Computed values

- ZnSr2SbN in P21/m: DFT (r2SCAN) constant-volume temperature coefficient of the bandgap at 300 K -0.17 meV/K, electron-phonon zero-point renormalization of the band gap (fixed lattice) -70 meV, phonon-induced band gap shift at 300 K (fixed lattice, including zero-point motion) -100 meV
- orthorhombic magnesium silicon nitride in Pna21: DFT (r2SCAN) thermal expansion contribution to the band gap temperature coefficient at 300 K -0.11 meV/K, ΔEg from zero-point lattice expansion -84 meV, thermal expansion contribution to the band gap renormalization at 300 K (including zero-point expansion) -98 meV
- CZTS (Cu2ZnSnS4) in Pmn21: DFT (r2SCAN) dE_g/dT at 300 K -0.22 meV/K, band gap ZPR -68 meV, vibrational correction to the energy gap at 300 K including zero-point motion -103 meV, change in band gap from 0 to 300 K -35 meV, average electronic dielectric constant 8.80; vs observed: Cu2ZnSnS4 (I-4): electronic permittivity 6.95 (Sellmeier extrapolation to infinite wavelength, spectroscopic ellipsometry)
- zinc-blende BeS in F-43m: DFT (r2SCAN) thermal expansion contribution to the band gap temperature coefficient at 300 K 0.04 meV/K, ΔEg from zero-point lattice expansion 22 meV, thermal expansion contribution to the band gap renormalization at 300 K (including zero-point expansion) 27 meV
- WIn6O12 in R-3: DFT (r2SCAN) constant-volume temperature coefficient of the bandgap at 300 K -0.81 meV/K, electron-phonon zero-point renormalization of the band gap (fixed lattice) -484 meV, phonon-induced band gap shift at 300 K (fixed lattice, including zero-point motion) -629 meV
- RhPSe in P213: DFT (r2SCAN) dE_g/dT at 300 K -0.39 meV/K, band gap ZPR -86 meV, vibrational correction to the energy gap at 300 K including zero-point motion -157 meV, change in band gap from 0 to 300 K -71 meV, average electronic dielectric constant 17.40
- InGeTe3 in P-31m: DFT (r2SCAN) constant-volume temperature coefficient of the bandgap at 300 K -0.19 meV/K, electron-phonon zero-point renormalization of the band gap (fixed lattice) -31 meV, phonon-induced band gap shift at 300 K (fixed lattice, including zero-point motion) -74 meV
- SiN2 in Pa-3: DFT (r2SCAN) thermal expansion contribution to the band gap temperature coefficient at 300 K -0.08 meV/K, ΔEg from zero-point lattice expansion -68 meV, thermal expansion contribution to the band gap renormalization at 300 K (including zero-point expansion) -77 meV
- orthorhombic lanthanum rhodate: DFT (r2SCAN) thermal expansion contribution to the band gap temperature coefficient at 300 K 0.11 meV/K, ΔEg from zero-point lattice expansion 3 meV, thermal expansion contribution to the band gap renormalization at 300 K (including zero-point expansion) 30 meV
- Mg2OS in Pmmn: DFT (r2SCAN) thermal expansion contribution to the band gap temperature coefficient at 300 K -0.16 meV/K, ΔEg from zero-point lattice expansion 14 meV, thermal expansion contribution to the band gap renormalization at 300 K (including zero-point expansion) 65 meV
- Mg3CdTe4 in P-4m2: DFT (r2SCAN) thermal expansion contribution to the band gap temperature coefficient at 300 K -0.11 meV/K, ΔEg from zero-point lattice expansion -19 meV, thermal expansion contribution to the band gap renormalization at 300 K (including zero-point expansion) -38 meV
- CdZn4Se4S in Imm2: DFT (r2SCAN) dE_g/dT at 300 K -0.45 meV/K, band gap ZPR -87 meV, vibrational correction to the energy gap at 300 K including zero-point motion -184 meV, change in band gap from 0 to 300 K -97 meV, average electronic dielectric constant 6.20
- fischesserite AuAg3Se2: DFT (r2SCAN) dE_g/dT at 300 K -0.25 meV/K, band gap ZPR -36 meV, vibrational correction to the energy gap at 300 K including zero-point motion -97 meV, change in band gap from 0 to 300 K -61 meV, average electronic dielectric constant 13.00